Simulation summary

With HSE06 on r2SCAN geometries, we obtain for a Zn atom (bonded to 4 O; 3.88 Å from the defect) at an O vacancy holding two H (charge 0; as two H on metals; the missing O was bonded to 3 Ga; nearest metals Ga at 1.6 Å, Ga at 2.1 Å, Ga at 2.8 Å, Ga at 2.9 Å and Zn at 3.3 Å) in a-InGaZnO4 (cooling rate 3 K/ps) (remark: such values missed their lab check; a learned potential made the glass; includes a lasting rearrangement of the glass) a ⁶⁷Zn quadrupolar coupling constant C_Q of -23.6 MHz. With harmonic transition-state theory on r2SCAN+rVV10//rev-vdW-DF2, we obtain for the reaction Mo(NH)Cl* → Mo(HCl)N* on Mo/N-terminated β-Mo2N(001) (remark: the same calculation in rev-vdW-DF2 missed its lab check on barriers; a lower path, on which other bonds change too, may exist; a much lower path may exist) a log10(k1/s⁻¹), forward step, T = 200 °C of -21.2, a log10(k1/s⁻¹), forward step, T = 300 °C of -15.1, a log10(k1/s⁻¹), forward step, T = 400 °C of -10.7 and a log₁₀ of the backward rate constant kb (s⁻¹) at 300 °C of 5.3. Calculations on an isolated pair of neutral H and I atoms (lowest electronic state found, positive if the I end is positive) with scalar-relativistic r2SCAN yield a dipole at 1.2 Å internuclear separation of -0.54 D and a dipole at 1.3 Å internuclear separation of -0.50 D. With r2SCAN, we obtain for the point defect S_O in bixbyite In2O3 (Ia-3) (total spin moment of 0 μB in the +2 charge state and 1 μB in the +1 charge state) (remark: one charge is never the lowest (negative U); the host also self-traps holes; such barriers missed their lab check, and real ones can be far lower) a height of the crossing point above the initial-state minimum in the configuration coordinate diagram, hole capture at q = +1 of 0.17 eV. With transition-state theory on optB88-vdW//r2SCAN+rVV10, we obtain for the reaction Ru(tmm)(CO)3 → Ru(tmm)(CO)2* + CO* (Ru(tmm)(CO)3 = tricarbonyl(trimethylenemethane)ruthenium) at a full inhibitor layer of trimethoxy(propyl)silane (bound by Si(nPr)(OMe)3 → SiC5H13O2* + CH2O* + ½ H2; 2.0 per nm²), less one molecule per cell, on clean Mo(110) surface (surface cell area 1.54 nm², p = 10 Pa) (remark: not checked against measurements; the inhibitors move aside, over an unknown barrier; the product can fall back, so it assumes a further step that takes 1 s; with estimated vibrations) a common logarithm of the net per-site reaction rate in s⁻¹ at 150 °C, competition from other reactions ignored of -7.3, a common logarithm of the net per-site reaction rate in s⁻¹ at 250 °C, competition from other reactions ignored of -5.9 and a common logarithm of the net per-site reaction rate in s⁻¹ at 350 °C, competition from other reactions ignored of -4.9. Calculations on the point defect P_i in 3R-MoS2 with DD-RSH-CAM yield a d_min(P–S), q = 0 of 1.91 angstrom and a d_min(P–S), q = -1 of 1.88 angstrom. Calculations on the aqueous cleavage of the Ga-N bond of [Ga(OH)3-NH2]⁻ (a cluster model of GaN in an alkali) by acid hydrolysis with H3O⁺ (3 further explicit waters, etchant at 1 mol/L, hydrolysis) with LC-ωPBE-D3(BJ)/SMD//B3LYP-D4 (remark: this method missed its lab check; the metal has fewer neighbors than in many solids, so may react far more easily than its film; the metal may hold too few waters; ωB97M-V's barriers on metals are below measured ones) yield a ΔG‡ at 25 °C (maximum rise in G from the reactants or any prior minimum) of 43.2 kJ/mol and a log10 of the pseudo-first-order Eyring rate constant per bond in s⁻¹ at 25 °C and 1 mol/L etchant of 5.2. With PBEsol ΔSCF on r2SCAN+rVV10 geometries, we obtain for a Cl atom (in Cl4H2NSi2; bonded to Si; Cl-Si 2.03 Å; one of 3 alike) of the adsorbed product of the step O-Si(SiCl3)Cl2* + NH3 → O-Si(SiCl3)Cl(NH2)* + HCl (earlier: Si2Cl6 binds at O-H and loses Cl as HCl; SiCl3 = trichlorosilyl) on α-cristobalite SiO2 (101) with silanol number αOH = 4.9 nm⁻² (single silanols) (adsorption density 0.61 nm⁻²) (remark: not checked against measurements; the product may have lower forms) a Cl 2p3/2 core-level shift (CLS) from the line of Cl bound to Si in gas-phase Si2Cl6 of -0.35 eV. Calculations on the reaction N-H* + SiMe3(NMe2) → N-SiMe3* + HNMe2 (SiMe3(NMe2) = (dimethylamino)trimethylsilane) on β-Si3N4(0001) with 6.0 Si-H and 6.0 NH per nm² (1.50 nm² cell, gas at 10 Pa) with transition-state theory on HSE06-D3(BJ)//r2SCAN+rVV10 (remark: r2SCAN+rVV10 missed its lab check on sticking probabilities) yield a decadic logarithm of the rate coefficient in s⁻¹ for reaction out of the adsorbed state at 250 °C of -12.2. With B2GP-PLYP-D3(BJ)//ωB97X-D3(BJ), we obtain for the gas-phase dissociative electron attachment e⁻ + Sn(OMe)3 → Sn(OMe)2 + OCH3⁻ (remark: not checked against measurements) a thermochemical reaction threshold ΔE(0 K) of -0.35 eV. Calculations on the gas-phase dissociation SiF3(OEt)⁻ → SiF3⁻ + OEt with ωB97M-V//ωB97X-D3(BJ) (remark: not checked against measurements; a structure keeps a stray imaginary mode; the ion is at best metastable; a dipole-bound anion wouldn't show in this basis) yield a reaction energy for dissociation at 0 K of 2.07 eV. With transition-state theory on optB88-vdW//r2SCAN+rVV10, we obtain for the reaction [C6H4N3]* + Mo(CO)6 → [C6H4N3]Mo(CO)5* + CO at a full inhibitor layer of benzotriazole (bound by benzotriazole + OH* → C6H4N3* + H2O; 3.6 per nm²) on a-Al2O3 with a surface OH coverage of 7.2 per nm² (surface cell area 1.11 nm², p = 10 Pa) (remark: not checked against measurements; one patch of a glass that a learned potential made; the slab has a lower form; with estimated vibrations) a common logarithm of the net per-site reaction rate in s⁻¹ at 150 °C, competition from other reactions ignored of -13.0, a common logarithm of the net per-site reaction rate in s⁻¹ at 250 °C, competition from other reactions ignored of -10.6 and a common logarithm of the net per-site reaction rate in s⁻¹ at 350 °C, competition from other reactions ignored of -8.9.